At the PET-OMAD-S (machine-learned potential) level, RhZrSi [Pnma] (remark: without LO-TO splitting) shows a highest optical phonon frequency at Γ of 380 1/cm.

At the DFT-PBEsol level, Au₃Ti [Pm-3m] (remark: without LO-TO splitting) shows a highest optical phonon frequency at Γ of 166 1/cm.

According to DFT-HSE06, Zn₃Ir₂ [P-3m1] (remark: without LO-TO splitting) has a highest optical phonon frequency at Γ of 258 1/cm.

At the DFT-PBEsol level, TiAl₂MgO₆ [R3] (-2.4% strain applied along the [0001] axis) (remark: without LO-TO splitting) shows a highest optical phonon frequency at Γ of 719 1/cm.

According to r²SCAN+D4, CsBrF₂ [Pnnm] (2 GPa) (remark: without LO-TO splitting) has a highest optical phonon frequency at Γ of 450 1/cm.

According to MACE-MPA-0 (machine-learned potential), SnZr₄C₂Sb [P-6m2] (remark: without LO-TO splitting) has a highest optical phonon frequency at Γ of 460 1/cm.

According to rVV10, CuC₂N₂Se₂ [P-1] (cell parameters taken from CuC₂N₂S₂) (remark: without LO-TO splitting) has a highest optical phonon frequency at Γ of 2113 1/cm.

At the DFT-PBEsol level, CaY2InS [P4/mmm] (on the lattice of CaLa2InS) (remark: without LO-TO splitting) shows a highest optical phonon frequency at Γ of 407 1/cm.

According to DFT-r2SCAN, pyrite-type GeN2 [Pa-3] (remark: without LO-TO splitting) has a highest optical phonon frequency at Γ of 984 1/cm.

At the DFT-PBEsol level, InPdPtZr [F-43m] (remark: without LO-TO splitting) shows a highest optical phonon frequency at Γ of 167 1/cm.

At the DFT-PBEsol level, AgFeO₄ [I-4] (remark: without LO-TO splitting) shows a highest optical phonon frequency at Γ of 820 1/cm.

At the rVV10 level, GaPtF₆ [C2/m] (remark: without LO-TO splitting) shows a highest optical phonon frequency at Γ of 535 1/cm.

At the DFT-PBEsol level, InBiS₃ [P2₁/m] (remark: without LO-TO splitting) shows a highest optical phonon frequency at Γ of 296 1/cm.

According to DFT-PBEsol, MoHfSi [P-62m] (remark: without LO-TO splitting) has a highest optical phonon frequency at Γ of 415 1/cm.

At the DFT-r2SCAN level, MgPb₄Se₂Te₃ [R3m] (remark: without LO-TO splitting) shows a highest optical phonon frequency at Γ of 210 1/cm.

According to DFT-r2SCAN, L21 AlCu₂Ti (remark: without LO-TO splitting) has a highest optical phonon frequency at Γ of 298 1/cm.